Simulation summary

r2SCAN0 gives Y3ScO6 (R-3) a calculated electronic band gap of 7.3 eV.
r2SCAN predicts that the Mn-Os-Cu compound MnOs8Cu (P-3m1) has a calculated electronic band gap of 0.0 eV.
HSE06 predicts that the indium iridium sulfide In7Ir9S24 (R3) has a calculated electronic band gap of 1.7 eV.
HSE06 predicts that the cesium palladium carbide Cs2PdC2 (P-3m1) has a calculated electronic band gap of 2.6 eV.
HSEsol gives KCaBr5 (Pnma) a calculated electronic band gap of 2.8 eV.
G0W0 with spin-orbit coupling gives Ba2RbGeO4F (I4/mcm) a calculated electronic band gap of 6.6 eV.
HSE06 predicts that the cobalt gallium oxide Co3Ga3O8 (R-3m) has a calculated electronic band gap of 3.2 eV.
r2SCAN predicts that Gd2S3-type Y2O3 (Pnma) has a calculated electronic band gap of 3.3 eV. In experiments on Y2O3 (Ia-3), the band gap is 5.6 eV (approximate).